Task: estimate the PBEsol result for the (11-20) surface plane of MgPt2Zn2Ga2 intermetallic (R-3m, no. 166) (6.5 Å film).
Answer: density of states within about 0.2 eV of the Fermi energy 0.418 states/eV per atom

Task: estimate the r2SCAN+rVV10 result for the (110) surface of Pd2GeSi (P4mm) (4.8 Å film).
Answer: work function 4.79 eV

Q: What does HSE06 give for V_Cs[0] (10-fold site) in Cs3GeF7 (P4/mbm, no. 127) (44-atom cell)?
A: The calculated largest energy gap near the Fermi level is 6.913 eV, the calculated energy separation between the highest filled and lowest empty states is 0.022 eV, the net μ_spin per cell is 1 Bohr magnetons and the highest spin moment of any atom is 0.381 Bohr magnetons.

Task: estimate the PBEsol result for Cd_In (site 1 of 2) in indium tin antimonide InSnSb (R3m, no. 160) (1 in 8).
Answer: density of states within about 0.4 eV of the Fermi energy 0.403 states/eV per atom

Q: What does LDA give for the (10-10) surface plane of yttrium gold oxide YAuO2 (P63/mmc, no. 194) (12.2 Å film) (remark: doubtful: it includes the strain energy of another functional's geometry)?
A: The surface energy γ is 0.96 J m-2.

Q: What does optB88-vdW give for S_Se (site 3 of 6) in hafnium selenide Hf2Se3 (Cc, no. 9) (1 in 24)?
A: The density of states within about 0.4 eV of the Fermi energy is 0.442 states/eV per atom.

Q: What does HSE06 give for Co_Cu in NiCu2Al3 intermetallic (P4/mmm, no. 123) (1 in 8)?
A: The density of states within about 0.4 eV of the Fermi energy is 0.195 states/eV per atom.

Task: estimate the r2SCAN result for Au3Sn2Sb2 (C2/m) (remark: without LO-TO splitting).
Answer: highest Γ-point phonon frequency 152 1/cm

Task: estimate the r2SCAN result for Sc4CoPd2Zn intermetallic (R-3m, no. 166).
Answer: mean atomic volume 17.3 Å^3/atom

Task: estimate the BLYP result for the (11-20) surface plane of potassium copper telluride KCuTe (P63/mmc, no. 194) (11.0 Å film) (remark: doubtful: it includes the strain energy of another functional's geometry).
Answer: surface energy γ 0.19 J m-2

Task: estimate the HISS result for a 2D sheet of VNICl3.
Answer: IP 7.87 eV

Q: What does HSE06 give for MnFeAl4 (P4/mmm) (remark: doubtful: it includes the strain energy of another functional's geometry)?
A: The formation enthalpy is 0.05 eV atom⁻¹.